Simulation summary

Q: What does r²SCAN ΔSCF on r²SCAN+rVV10 geometries give for a surface Ru atom (bonded to 9 Ru, and to Cl of the adsorbate; level with the adsorbate-free surface's top heavy atom; one of 3 alike) beside reacted HfCp2Cl2 (split into C10H10ClHf (on Ru) and Cl (on Ru)) on pristine Ru(0001) (adsorption density 0.99 nm⁻²) (remark: its lab check passed, but had no case like this; other products may be lower)?
A: The core-level Ru 3d5/2 binding energy (from the Fermi level, calibrated to one measured line) is 279.73 eV, the core-level Ru 3d5/2 binding-energy shift (relative to the substrate's own line) is -0.27 eV, the initial-state part of the Ru 3d5/2 shift (relative to the substrate's own line) is -0.21 eV and the final-state (screening) part of the Ru 3d5/2 shift (relative to the substrate's own line) is -0.06 eV.

Task: estimate the RPBE ΔSCF on r²SCAN+rVV10 geometries result for a surface Ru atom (bonded to 6 Al and 4 Ru, and to 3 C and Ru of the adsorbate; 0.4 Å above the adsorbate-free surface's top heavy atom) beside reacted (benzene)(1,3-cyclohexadiene)ruthenium (split into C12H13Ru (on Al and Ru) and H (on Ru)) on bare RuAl(110) (coverage 1.00 per nm²) (remark: its lab check passed, but had no case like this; its calibration, in a metal, may not carry over; other products may be lower).
Answer: core-level Ru 3d5/2 binding energy (from the Fermi level, calibrated to one measured line) 279.36 eV